Computed values

hafnium nickel germanide (HfNi6Ge6) (P6/mmm), -1.5% biaxial strain in the (0001) plane by r²SCAN -> volume 13 A^3/atom